Calculated properties

| compound | space group | case | method | remark | result |
|---|---|---|---|---|---|
| 2×1-reconstructed Ge(100) with each dimer atom terminated by one H | - | reaction Ge-H* + AlMe3 → Ge-AlMe2* + CH4 (ligand exchange on a hydrogen-ended surface), surface supercell of 1.28 nm² | ωB97M-V//r2SCAN+rVV10 with a CCSD(T) cluster correction | not checked against measurements | adsorption energy before reaction (negative if bound) -0.63 eV; reaction energy (from the separated reactants to the separated products) -0.97 eV; reaction energy (from the separated reactants to the adsorbed products, before desorption) -1.21 eV; desorption energy of the gaseous product 0.24 eV |
| fragmentation of a free NbS molecule into atomic niobium and the S⁻ anion upon electron capture | - | - | ωB97M-V//ωB97X-D3(BJ) | not checked against measurements; unsure, as CCSD(T) disagrees | thermochemical threshold energy at 0 K 3.05 eV |
| CF$_{2}$ adsorbate on a hydroxylated monoclinic ZrO$_{2}$(-111) surface with a bridging OH coverage of 4.5 per nm² | - | adsorbed as the whole molecule, 0.75 per square nanometre | RPBE-D3//r2SCAN+rVV10 | not checked against measurements; at best metastable, as a reacted form is lower in r2SCAN+rVV10 | adsorption energy (negative if bound) -1.11 eV |
| gas-phase dissociative ionization e⁻ + Co(MeCp)(CO)2 → Co(MeCp)(CO) + CO⁺ + 2 e⁻ | - | - | B2GP-PLYP-D3(BJ)//ωB97X-D3(BJ) | not checked against measurements; the double hybrid and the other functionals disagree; spin-contaminated | thermochemical threshold energy at 0 K 16.72 eV |
| β-Si3N4(0001) with 6.0 F and 6.0 NH per nm² | - | band of the Si-F stretch of F bonded to Si (mixed with the motion of the slab's own bonds; 9 modes per cell), simulation cell of 1.5 nm² | r2SCAN+rVV10 | such values missed their lab check in r2SCAN+rVV10 | harmonic wavenumber (intensity-weighted mean) 885 cm-1; harmonic wavenumber with D in place of H 887 cm-1 |
| Al (aluminium) | Fm-3m, cubic | (5 -1 1) facet, stepped surface with (100) terraces, unreconstructed | LDA on rescaled PBEsol geometries | not checked against measurements | surface energy 1.15 J/m2 |
| InGaZnO4 (R3m) with Hf on 11.1% of the Zn sites (1.4×10²¹ cm⁻³) | - | crystal with Ga and Zn in separate layers, periodic array of neutral dopants, at the undoped r2SCAN lattice, no spin-orbit coupling | HSE06 on r2SCAN geometries | not checked against measurements | band velocity relative to the undoped band's (corrected for the array's band folding, at the Fermi surface) 1.04; spectral weight kept by the unfolded band (at the Fermi surface) 98 %; share of the band on Hf (at the Fermi surface) 1.1 %; share of the band on the replaced atom before doping (at the Fermi surface) 1.2 % |
| In-Ga-Zn oxide (amorphous, 1:2:1 metal atomic ratio) | - | Zn atom (bonded to 5 O; 2.72 Å from the defect) at interstitial H (charge +1; as a hydroxyl; nearest metals Ga at 2.3 Å, Zn at 2.4 Å, Ga at 2.5 Å, Zn at 2.7 Å and Ga at 2.9 Å) | LAK on r2SCAN geometries | such values missed their lab check; a learned potential made the glass | quadrupole coupling C_Q of ⁶⁷Zn 30.1 MHz |
| AbA CaC AbA-stacked MoS$_{2}$/WS$_{2}$/MoS$_{2}$ heterotrilayer | - | bottom-up stacking notation, uppercase anions, strained into a commensurate 1×1 cell | LDA | not checked against measurements | lattice constant 3.124 Å; electrostatic potential step (vacuum above minus below) 0.0 mV; out-of-plane 2D polarization (positive upward) 0.000 pC/m |
| an isolated pair of neutral Li and Hf atoms | - | lowest electronic state found, the interaction energy over the bare nuclei's repulsion | scalar-relativistic r2SCAN | not checked against measurements; lacks spin-orbit coupling, which matters here | screening function (0.7 Å apart) 0.0273; screening function (0.8 Å apart) 0.0197; screening function (0.9 Å apart) 0.0142; screening function (1 Å apart) 0.0102; screening function (1.1 Å apart) 0.00725; screening function (1.2 Å apart) 0.00520 |
| gas-phase electron-impact dissociative ionization WCl$_{4}$ + e⁻ → Cl⁺ + WCl$_{3}$ + 2e⁻ | - | - | PBE0-D3(BJ)//ωB97X-D3(BJ) | not checked against measurements | thermochemical threshold energy at 0 K 16.82 eV |
| a free-standing (101) film of 6 cation layers cut from polar orthorhombic (Pca21) HfO2 | - | polar axis c, bare | r2SCAN+rVV10 | not checked against measurements; it may have no barrier to the lower form; only metastable | effective coordination number in cation layer 1 (counted from the polarization's positive face) 4.6; effective coordination number in cation layer 2 (counted from the polarization's positive face) 6.6; effective coordination number in cation layer 3 (counted from the polarization's positive face) 6.6; effective coordination number in cation layer 4 (counted from the polarization's positive face) 6.8; effective coordination number in cation layer 5 (counted from the polarization's positive face) 6.2; effective coordination number in cation layer 6 (counted from the polarization's positive face) 4.9 |
| surface reaction CH$_{3}$C(C)CH_ads → CH$_{3}$CC_ads + CH_ads at the Al/Sc-terminated (111) surface of Al$_{3}$Sc | - | - | optB88-vdW//rev-vdW-DF2 | not checked against measurements | reaction energy (each species adsorbed separately) 0.57 eV |
| RhBe | Pm-3m | - | LAK | not checked against measurements | Fermi surface area summed over both spins 54.2 Å⁻²; mean Fermi velocity 8.90 ×10⁵ m/s; density of states at the Fermi level 0.584 states/(eV atom) |
| Mo (molybdenum) | Im-3m, cubic | freestanding 0.63-nm-thick (100)-oriented thin film, 4 atomic layers thick, top surface covered by an ordered chlorine overlayer at 10.1 atoms nm⁻² | PBEsol on rescaled r2SCAN geometries | - | density of states at the Fermi level (per atom of the conductor) 0.558 states/(eV atom) |
| F on O's site in amorphous In-Ga-Zn oxide (In:Ga:Zn = 1:3:6) | - | at an O site originally bonded to Zn at 1.92 Å, Zn at 1.97 Å, Ga at 2.03 Å, In at 2.23 Å | HSE06 (relaxed in HSE06) | a learned potential made the glass; not checked against measurements; one site in one model; a lower form of another sort isn't counted | reaction energy of filling the O vacancy (negative if favourable) (from ½F2, charge 0 when empty and +1 when filled, Fermi level at the conduction band minimum) -3.99 eV |
| reaction cyclo[CH2CH2CHCHCH]* → CpH* + H* on Si-terminated MnP-type RhSi(011) (axes b < a < c) | - | - | rev-vdW-DF2 | not checked against measurements | reaction energy (each species adsorbed separately) -0.06 eV |
| gaseous Al(EtCp) | - | 10 Pa in 100 Pa N$_{2}$ | unimolecular rate theory on PBE0-D3(BJ) | the same calculation in ωB97M-V missed its lab check on main-group rates | log10 of an upper bound on the total one-step unimolecular decomposition rate in s⁻¹ (100 °C) -22.7; log10 of an upper bound on the total one-step unimolecular decomposition rate in s⁻¹ (200 °C) -14.9; log10 of an upper bound on the total one-step unimolecular decomposition rate in s⁻¹ (300 °C) -9.4; log10 of an upper bound on the total one-step unimolecular decomposition rate in s⁻¹ (400 °C) -5.3; temperature at which an upper bound on the total one-step unimolecular decomposition rate reaches 0.01 s⁻¹ 510 °C |
| alpha-quartz SiO2 | P3221 | As on Si's site next to P on Si's site, charge +1, spin 1/2, about C1 symmetry, nucleus: O with 1 P at 1.53 Å and 1 Si at 1.66 Å, 4.32 Å from the atom with the most spin | r2SCAN on HSE06 geometries | this charge is never the stable one | quadrupole coupling eQVzz/h of ¹⁷O -6.97 MHz; net spin on the atom (in its Voronoi cell) 0.020 electrons |
| a-InGaZnO$_{4}$ (low density, 4.75 g/cc) | - | Zn atom (neighbours O at 1.81, 1.91 and 1.94 Å; nearest metal Zn at 2.97 Å; 2.58 Å from the defect) at interstitial H (charge +1; as a hydroxyl; nearest metals Ga at 2.5 Å, Ga at 2.5 Å, Zn at 2.6 Å, In at 2.9 Å and In at 3.2 Å) | LAK on r2SCAN geometries | such values missed their lab check; a learned potential made the glass; the structure isn't a minimum in HSE06 | quadrupole coupling C_Q of ⁶⁷Zn 48.3 MHz; field-gradient asymmetry η 0.74 |
| amorphous ternary oxide containing gallium and zinc in a mole ratio of 1 to 1 | - | O atom (bonded to 1 Ga and 2 Zn; 2.97 Å from the defect) at interstitial H (charge -1; as a hydroxyl; nearest metals Zn at 2.3 Å, Ga at 2.3 Å, Ga at 2.5 Å, Ga at 3.2 Å and Zn at 3.3 Å) | r2SCAN | such values missed their lab check; a learned potential made the glass; it may ionize in a larger cell; metals trap two of the electrons, and in HSE06 such forms are almost never as stable as charge +1; includes a lasting rearrangement of the glass; the sign means little, as η is near 1 | quadrupole coupling C_Q of ¹⁷O -3.95 MHz; field-gradient asymmetry η 0.97 |
| amorphous Al2O3 with 7.2 OH per nm² | - | C atom (bonded to 3 H and C) of intact adsorbed butanal, coverage 0.90 per nm² | HSE06 ΔSCF on r2SCAN+rVV10 geometries | not checked against measurements; one small patch, and a learned potential made the glass; the surface is metastable, as it has a lower form | core-level C 1s binding-energy shift (relative to C bonded to 3 H and C in gaseous butanal) -0.11 eV |
| adsorbed AlCl on the Al/Co-terminated (110) surface of CoAl | - | A = 0.91 nm² | rev-vdW-DF2 | - | work function (1.1 per nm²) 5.38 eV; mean Bader charge per adsorbate (1.1 per nm²) 0.72 e; work function (6.6 per nm²) 4.66 eV; mean Bader charge per adsorbate (6.6 per nm²) 0.77 e; work function (7.7 per nm²) 4.80 eV; mean Bader charge per adsorbate (7.7 per nm²) 0.79 e |
| pair of neutral F and Ru atoms in vacuum | - | lowest state found, V(r)/(Z_1Z_2e²/4πε_0r) | scalar-relativistic r2SCAN | not checked against measurements | screening function (0.5 Å apart) 0.0693; screening function (0.6 Å apart) 0.0448; screening function (0.7 Å apart) 0.0287; screening function (0.8 Å apart) 0.0187; screening function (0.9 Å apart) 0.0125; screening function (1 Å apart) 0.00827 |
| Nb4N3 | I4/mmm | Cu on N's site, the lowest of the inequivalent sites, rich limits set by the pure elements or spontaneous vacancies, ignoring other compounds | r2SCAN | not checked against measurements | solution energy (Nb-rich, Cu from bulk Cu) 3.28 eV; solution energy (N-rich, Cu from bulk Cu) 5.45 eV |
| H at an interstitial site in amorphous In-Ga-Zn oxide (In:Ga:Zn = 1:1:2 at. ratio) | - | average of all samples | HSE06 (relaxed in HSE06) | a learned potential made the glass; not checked against measurements; the RPA puts such levels lower in energy | transition level below conduction band (+1/-1, between each charge's most stable site, counting only the hydride at -1) -0.77 eV |
| gadolinium and niobium co-doped tetragonal-phase HfO$_{2}$ (P42/nmc), at 3.12% and 3.12% of cation sites, respectively | - | zero external stress, random alloy modelled by one Hf$_{30}$GdNbO$_{64}$ SQS | LDA | the same calculation in r2SCAN+rVV10 missed its lab check | mean static permittivity (at fixed strain) 53.7; lowest principal static permittivity (at fixed strain) 19.3; middle principal static permittivity (at fixed strain) 66.1; highest principal static permittivity (at fixed strain) 75.9 |
| interstitial Sb in organosilicate glass (SiCOH) with CH$_{2}$ making up a quarter of the inter-silicon bridges | - | E$_{F}$ at midgap | r2SCAN+rVV10 on r2SCAN geometries | not checked against measurements; the glass is a bond-switching model | most stable charge state 0.00 e |
| S at the 70° (10 -6 -4 1)/(8 -6 -2 -9) asymmetric GB in hcp Ru | - | lowest-energy configuration found, 1.99 solute atoms/nm² | r2SCAN | the solute changed the boundary's structure | shortest S-Ru distance 2.17 Å; mean Bader charge of the S solute atoms -0.56 e; mean Voronoi volume of the S solute atoms 13.0 Å³ |
| Ta$_{3}$N$_{5}$ (tritantalum pentanitride) | Cmcm, orthorhombic | chromium incorporated on the tantalum sublattice (Cr$_{\mathrm{Ta}}$), occupying 8f with 6 N neighbours averaging 2.09 Å, pure elements as chemical-potential references | HSE06 | a hybrid suits this metal reservoir poorly; not checked against measurements | formation energy with Fermi level in mid gap 3.79 eV; most stable charge with Fermi level in mid gap -2 e; formation energy with Fermi level at valence band top (charge +1) 4.01 eV; formation energy with Fermi level at valence band top (charge 0) 4.38 eV; formation energy with Fermi level at valence band top (charge -1) 5.07 eV; formation energy with Fermi level at valence band top (charge -2) 6.07 eV |
| epsilon-Cu$_{3}$Sn | Pmmn, orthorhombic | with b the longer of the a and b axes | RPBE + Boltzmann transport | the same calculation in r2SCAN missed its lab check | phonon-limited resistivity at 373 K (along a) 8.35 μΩ cm; phonon-limited resistivity at 373 K (along b) 9.62 μΩ cm; phonon-limited resistivity at 373 K (along c) 10.4 μΩ cm; phonon-limited resistivity at 373 K (averaged over directions) 9.38 μΩ cm |
| 4H-carborundum | P6$_{3}$mc, hexagonal | phosphorus–vacancy complex (P$_{\mathrm{Si}}$–V$_{\mathrm{C}}$), 4H polytype, charge 0, spin 1/2, on the quasi-cubic site of C and the quasi-cubic site of Si, about Cs symmetry, nucleus: C with 4 Si at 1.87 to 1.89 Å, 1.89 Å from the atom with the most spin, mean of 2 alike | PBEsol on HSE06 geometries | - | isotropic ¹³C hyperfine coupling a 16.6 MHz; axial ¹³C hyperfine coupling b (A∥ = a + 2b) 3.53 MHz; net spin on the atom (in its Voronoi cell) 0.039 electrons |